First-principles data

Compound	Space group	Theory	Bulk modulus K [GPa]
Y3Co2Sn3	C2/m	GGA-PBEsol	82
Pt2Ni2CuRu3	I4mm	GGA-PBEsol	271